With r2SCAN, we obtain for ScAlO3 [R3c] a density of 4.08 g/cm³, an energy above competing phases of 55 meV/atom and a cohesive energy of 6.76 eV/atom. When ScAlO3 (perovskite, Pnma) is measured, the density is 4.28 g/cm³.
With r2SCAN+U, we obtain for geikielite (MgTiO3) [R-3] a density of 3.89 g/cm³. Experimentally, it has a density of 3.91 g/cm³ (single crystal, synthetic crystals, specific gravity).